Calculated properties

* NaTe3 (Cmcm): r²SCAN+rVV10 density 5.17 g/cm³, energy above competing phases 119 meV/atom, cohesive energy 2.51 eV/atom, states at Fermi level 0.40 per eV per atom
* Ti3Ta2Sb (P4/mmm): DFT (PBEsol) formation energy -0.2 eV per atom